Computed values

Crystal	Symmetry	Case	Method	Result
Ca3InGa intermetallic	#63	(0 0 1)-oriented surface, film thickness 5.3 Å	r²SCAN	specific surface energy 0.64 J/m2
MgNi3F8 (magnesium nickel fluoride)	#166	two-dimensional crystal, 2L	PBEsol+DMFT	largest long-lived d-shell local moment in the paramagnetic state 1.933 Bohr magnetons; largest instantaneous d-electron local moment 1.950 Bohr magnetons
Ba4CaAl5Sn intermetallic	#187	v_Ba⁰ (14-fold site), 33-atom host supercell	BEEF-vdW	density of states within about 0.4 eV of the Fermi energy 0.481 states/eV per atom
La3ScO (lanthanum scandium oxide)	#221	H_i⁰, 35-atom host supercell	DFT-LDA	density of states within about 0.4 eV of the Fermi energy 0.936 states/eV per atom
Hf2Zr2Ti3N7	R3m	O substituting for N (site 2 of 7), 4.76% O	r²SCAN	density of states within about 0.4 eV of the Fermi energy 0.368 states/eV per atom
Ir6CoGa5 intermetallic	#71	-	GGA-PBEsol	unit cell dimension a 4.232 Å; cell length b 6.008 Å; cell parameter along the c axis 12.75 Å
Nb3Ir	Pm-3n	Re substituting for Ir, 1 in 8	HSE	density of states within about 0.4 eV of the Fermi energy 0.455 states/eV per atom
HfGe (hafnium germanide)	#225	(0 0 1)-oriented surface, film thickness 16.1 Å	r²SCAN	specific surface energy 1.00 J/m2